Simulation summary

Calculations on SiH$_4$(ads) on dehydrated amorphous SiO$_2$, 1.4 free OH per 100 Å², strained Si exposed (molecular adsorption, coverage 0.69 nm⁻²) with CCSD(T)-corrected RPA+rSE//r²SCAN+rVV10 (remark: not checked against measurements; one small patch, and a learned potential made the glass; the surface is metastable, as it has a lower form; at best metastable, as a reacted form is lower in r2SCAN+rVV10) yield an adsorption energy (negative if bound) of -0.24 eV.